- wurtzite AlN (P63mc), Ga on Al's site next to Li on Al's site, charge +1, spin 3/2, about Cs symmetry, nucleus: N with 2 Al at 1.89 Å, 1 Ga at 1.96 Å and 1 Li at 2.08 Å, 3.48 Å from the atom with the most spin: HSE06 hybrid DFT isotropic hyperfine parameter A_iso of ¹⁴N 6.71 MHz, axial part b of the ¹⁴N hyperfine interaction (A∥ = a_iso + 2b) 11.0 MHz, ¹⁴N NQCC 4.99 MHz, EFG asymmetry (Vxx − Vyy)/Vzz 0.22, site spin magnetisation (Voronoi-cell integration) 0.705 electrons, s-projected spin magnetization within the atom's PAW sphere 0.016 electrons
- amorphous InGaZnO4 (cooled at 270 K/ps), O atom (bonded to 3 In; 3.01 Å from the defect) at an O vacancy with one H 2.3 Å away (charge -1; as H on metal; the missing O was bonded to 2 In and 2 Zn; the metals nearest to the vacant site are Zn at 1.6 Å, In at 1.8 Å, Zn at 1.9 Å, In at 2.3 Å and Ga at 3.4 Å): r2SCAN meta-GGA (remark: such values missed their lab check; a learned potential made the glass; it may ionize in a larger cell; metals trap two of the electrons, and in HSE06 such forms are almost never as stable as charge +1) ¹⁷O quadrupole coupling constant (C_Q) 6.34 MHz, electric-field-gradient (EFG) asymmetry η 0.51
- ZB InP, complex of N at the P position and Si at the In position, in the q = +1 charge state: r2SCAN meta-GGA (remark: such values missed their lab check, which had only other elements; one k-point can split like atoms by about 0.3 eV) P 2p core-electron binding energy shift ΔCEBE referenced to defect-free bulk (initial-state model, mean of 3 atoms at a distance of 2.8 Å from the defect centre) 0.58 eV, In 3d core-electron binding energy shift ΔCEBE referenced to defect-free bulk (initial-state model, mean of 3 atoms at a distance of 2.9 Å from the defect centre) 0.81 eV, P 2p core-electron binding energy shift ΔCEBE referenced to defect-free bulk (initial-state model, mean of 6 atoms at a distance of 4.3 Å from the defect centre) 0.21 eV, In 3d core-electron binding energy shift ΔCEBE referenced to defect-free bulk (initial-state model, mean of 2 atoms at a distance of 4.3 Å from the defect centre) 0.26 eV, In 3d core-electron binding energy shift ΔCEBE referenced to defect-free bulk (initial-state model, mean of 2 atoms at a distance of 5.1 Å from the defect centre) 0.41 eV
- amorphous phase of In-Ga-Zn-O with 2:1:2 cation stoichiometry, O atom (neighbours Ga at 1.95 Å (which has 5 O), Zn at 1.96 Å (4 O), Zn at 2.00 Å (4 O), In at 2.10 Å (4 O)), pristine, quenched model 7, 1 eV broadening, energies calibrated against the measured ZnO peak: r2SCAN with half a core hole (remark: such values missed their lab check; a learned potential made the glass) O K-edge absorption onset at a cross section of 0.25 Mb 532.05 eV, spectral centroid Ec of the oxygen K-edge absorption in the range 528 to 548 eV 539.08 eV, O K-edge absorption peak energy (single peak) 538.9 eV
- amorphous ternary oxide containing indium and gallium in a mole ratio of 1 to 5, H atom (neighbours Ga at 1.61 Å (which has 3 O), In at 1.97 Å (5 O); nearest O at 2.54 and 2.55 Å) at an O vacancy holding one H (charge +1; as H on metal; the missing O was bonded to 1 In and 2 Ga; nearest metals Ga at 1.7 Å, In at 2.1 Å, Ga at 2.3 Å, Ga at 3.2 Å and Ga at 3.4 Å): r2SCAN meta-GGA (remark: such values missed their lab check, which had only other elements; a learned potential made the glass) ²H NMR quadrupolar coupling parameter C_Q 0.082 MHz, electric-field-gradient (EFG) asymmetry η 0.12
- (111)-oriented bixbyite In₂O₃ with a bare surface, surface O atom (bonded to 3 In, and to Hf of the adsorbate; 0.2 Å below the adsorbate-free surface's top heavy atom; one of 3 alike) beside reacted HfCl4 (split into Cl3Hf (on In and O) and Cl (on In)), surface coverage 0.56 nm⁻²: HSE06 ΔSCF on r2SCAN+rVV10 geometries (remark: its lab check passed, but had no case like this; other products may be lower) O 1s core-level binding energy (CLBE, from the surface's pre-adsorption vacuum level, aligned to one measured peak) 535.29 eV, O 1s BE shift from the substrate signal 0.39 eV
- V_O–NH complex near the a-Al₂O₃/β-Ga₂O₃(2̄01) interface, at a depth of 1.1 Å in amorphous Al₂O₃ from interface 1: TASK (remark: one site in one model; one charge is only metastable; the glass itself may hold the carrier; the passivant doesn't stay bonded at the defect; the same calculation in HSE06 missed its lab check) (+1/0) charge transition level above the VBM of β-Ga₂O₃ 0.54 eV
- elementary step Rh(CH₂CHCH₂)(CO)₂* → Rh(CH₂CHCH)(CO)₂* + H* on RhAl(110) (Al/Rh termination, CH₃CH(CH₂)CH₃ precoverage 2.0 nm⁻²), surface cell area 1.01 nm²: harmonic transition-state theory on RPBE//rev-vdW-DF2 (remark: the barrier may be too high, as the path starts above the reactants' lowest state; may be too fast, as any rise to the separated fragments isn't counted) log10 of the reactive sticking probability at 300 °C, assuming no blocking by the layer -6.3
- ZrSiO4 (I41/amd), La on Zr's site next to interstitial H, charge -1, spin 1/2, about C1 symmetry, nucleus: O with 1 Si at 1.60 Å and 2 Zr at 2.15 to 2.20 Å, 2.15 Å from the atom with the most spin: HSE06 hybrid DFT (remark: this charge is never the stable one) smallest-magnitude principal value of the ¹⁷O hyperfine tensor 0.80 MHz, principal component of A(¹⁷O) with the second-largest magnitude 7.21 MHz, oxygen-17 hyperfine interaction tensor eigenvalue farthest from zero 7.61 MHz, core-polarization contribution to the ¹⁷O isotropic hyperfine coupling constant 0.89 MHz
- reaction Ru(PhEt)(chd)* → Ru(chd)* + PhEt* on Ru(10-15) precovered with 5.9 O per nm², 1.69 nm² cell, PhEt: ethylbenzene, chd: 1,3-cyclohexadiene: harmonic transition-state theory on optB88-vdW//rev-vdW-DF2 (remark: the same calculation in rev-vdW-DF2 missed its lab check on clean surfaces' barriers; a bond is so stretched that an adsorbate may be little more than its pieces; the layer rearranges into a higher form than its reference, and a lower one may exist; the search may have missed a lower arrangement of the layer; may be too fast, as any rise to the separated fragments isn't counted) log₁₀ of the forward rate constant kf (s⁻¹) at 200 °C 13.0, log₁₀ of the forward rate constant kf (s⁻¹) at 300 °C 13.1, log₁₀ of the forward rate constant kf (s⁻¹) at 400 °C 13.1
- organosilicate glass (SiCOH) in porous form (methyl:Si = 2:3, cell formula Si₂₇C₁₈O₄₅H₅₄), reaction Si-O + H2S → Si-SH + H-O of one molecule with one Si-O bond, at a typical Si–O–Si linkage of 141°, breaking bond 1.62 Å, target Si bonded to 3 O and 1 C, leaving O to 2 Si: PBE0-D3(BJ) on r2SCAN+rVV10 geometries (remark: barely checked against measurements; the glass is a bond-switching model; probably about 0.2 eV too low, to judge by coupled cluster on molecules) energy of the transition state with respect to the separated reactants (free molecule and glass) 1.70 eV, ETS − E(lowest state of the molecule beside the bond) 2.02 eV
- adlayer of COD on Ir(100), 1.19 nm² cell, cod: 1,5-cyclooctadiene: rev-vdW-DF2 (remark: a forced packing, past saturation) work function at a coverage of 4.2 per nm² 4.09 eV, layer-averaged Bader charge of the adsorbates at a surface density of 4.2 nm⁻² -0.17 e
- reaction Mo((CH3)3CN)2(N(CH3)2)2* → Mo((CH3)3CN)2(CH3NCH2)(N(CH3)2)* + H* on Si-terminated tetragonal MoSi2(112) precovered with 2.4 N(CH3)2 per nm², surface cell area 1.65 nm²: harmonic transition-state theory on optB88-vdW//rev-vdW-DF2 (remark: the same calculation in rev-vdW-DF2 missed its lab check on clean surfaces' barriers; may be too fast, as any rise to the separated fragments isn't counted) log₁₀ of the forward rate constant kf (s⁻¹) at 200 °C -6.0, log₁₀ of the forward rate constant kf (s⁻¹) at 300 °C -3.0, log₁₀ of the forward rate constant kf (s⁻¹) at 400 °C -0.8, log10 of the reactive sticking probability at 300 °C, assuming no blocking by the layer -6.1
- a single Ag adatom on Mo(110), with half a layer of O in threefold hollows (2×1), unreacted with the surface: RPBE (remark: the same calculation in r2SCAN+rVV10 missed its lab check) energy gain on adsorption of an isolated atom, E(slab) + E(free atom) − E(adatom/slab) 1.50 eV
- V_O near the a-HfO₂/a-Al₂O₃ interface, interface 1, depth 3.0 Å into a-Al₂O₃, 3 aluminum neighbors: r2SCAN meta-GGA (remark: one site in one model; a metastable level in HSE06; the glass itself may hold the carrier; not converged with the cell's size; a lower structure may be missing; the same calculation in HSE06 missed its lab check) thermodynamic transition level ε(+2/+1) relative to the valence band maximum of amorphous HfO₂ 3.83 eV
- β-Si₃N₄(0001) surface terminated with 6.0 NH₂ and 6.0 NH per nm², band of the symmetric N-H stretch of NH2 bonded to Si (one mode per cell) at the reacting site after the step Ru(dmbd)(CO)3 → Ru(dmbd)(CO)2* + CO (dmbd = 2,3-dimethylbutadiene), cell area 1.5 nm²: rev-vdW-DF2 (remark: not checked against measurements; the product may have lower forms) integrated IR absorption intensity per cell, polarised along the surface normal 0.4 km/mol
- B3-type GaN with cation-site occupancies of 33.3% Ca and 16.7% Nb, unstressed, disorder represented by a single Ga₂₄Ca₁₆Nb₈N₄₈ quasirandom cell: r2SCAN+rVV10 V/N_cation 27.55 Å3
- initially bare α-MoO3(010), after replacing 1.5 O per nm² by S, 1.29 nm² surface cell: r2SCAN+rVV10 (remark: the slab may be too thin) surface-modification-induced change in vacuum level relative to the electrostatic potential at the slab center -0.35 eV
- N on O's site near the interface of amorphous Al2O3 on bixbyite In2O3(001), 7.2 Å into the bixbyite In2O3 from interface 1: r2SCAN meta-GGA (remark: one site in one model; a lower electronic state wasn't relaxed; the defect moves or rebonds away from this site; an unsure charge correction; the same calculation in HSE06 missed its lab check) ε(+5/+4) relative to the valence band maximum of bixbyite In₂O₃ 0.22 eV
- interfacial P in the Rh(111)/two-layer graphene coincidence supercell, one solute atom in 0.81 nm², cells matched 13:16 at the surfaces, in-plane twist 13.9°, graphene strains -1.6% and -1.6%: r2SCAN+rVV10 (remark: the same calculation in r2SCAN missed its lab check; an idealized interface, with no sites tried inside the graphene; the host has moments that may be an artifact) segregation-induced change in the ideal work of separation per solute atom left on the graphene side (Rice-Wang, negative = embrittling) 5.06 eV, work-of-separation change per unit area (solute on the graphene free surface after fracture) 1.00 J m-2
- single Ni adatom at a close-packed step of Au(100): transition-state theory on RPBE with r2SCAN+rVV10's prefactor (remark: the same calculation in r2SCAN+rVV10 missed its lab check on barriers) k_terrace per path for hopping (T = 25 °C) 0.0029 s⁻¹, k_terrace per path for hopping (T = 100 °C) 3.3 s⁻¹, k_terrace per path for hopping (T = 250 °C) 9900 s⁻¹, k_terrace per path for hopping (T = 400 °C) 850000 s⁻¹
- Re (P63/mmc), free-standing 4.02 nm thick (0001) film, 18 atomic layers, 300 K, current along [11-20]: PBEsol on rescaled r2SCAN geometries (remark: not checked against measurements; a lower magnetic state may have been missed) G_ball/W (ΔEF = -0.2 eV) 64.9 G₀/nm, G_ball/W (ΔEF = -0.1 eV) 58.7 G₀/nm, G_ball/W (ΔEF = +0.1 eV) 51.9 G₀/nm, G_ball/W (ΔEF = +0.2 eV) 52.5 G₀/nm
- AlAs (F-43m) with Te on 1.56% of the As sites (3.4×10²⁰ cm⁻³), periodic array of neutral dopants, at the undoped r2SCAN lattice, no spin-orbit coupling: TASK on r2SCAN geometries (remark: not checked against measurements) scattering potential of the dopant for conduction electrons (product of cell volume and r.m.s. matrix element, wave vector change 1.11 Å⁻¹, 0.00 eV from the band edge) 110 eV Å³
- undercoordinated Ge atom (three bonds to Si, one dangling bond) near the boundary between SiO₂ and the (001) surface of relaxed Si₀.₇₅Ge₀.₂₅, 0.5 Å into the Si0.75Ge0.25 from interface 2, total charge 0, reaction: Ge• + HCl → Ge-Cl + H: LC-ωPBE (remark: one path at one site in one model; not checked against measurements) reaction energy referenced to isolated reactants, with the products fully separated 1.32 eV